Q: What does r2SCAN with a full core hole give for the O atom (of those within 4 Å) whose 1s level changes most at an O vacancy (charge 0) in non-crystalline In2O3 (remark: such values missed their lab check; a learned potential made the glass; most sites may ionize in a larger cell; some sites aren't minima in HSE06; some sites include a lasting rearrangement of the glass)?
A: The O K-edge absorption centroid shift relative to the same atom without the defect, averaged over 12 sites is -0.01 eV, the shift in the centre of gravity of the O K-edge absorption with respect to the same atom in the absence of the defect, minimum across 12 sites is -0.37 eV, the ΔE_centroid (O K-edge XAS, same atom with defect minus without, max over 12 sites) is 0.45 eV, the site-to-site variation in the centroid shift of the oxygen K-edge absorption spectrum (1σ, 12 sites) is 0.23 eV, the shift of the centroid of the O K-edge absorption (relative to the same atom without the defect, mean over the 5 sites where it's bonded to 3 In) is -0.05 eV and the shift of the centroid of the O K-edge absorption (relative to the same atom without the defect, mean over the 7 sites where it's bonded to 4 In) is 0.02 eV.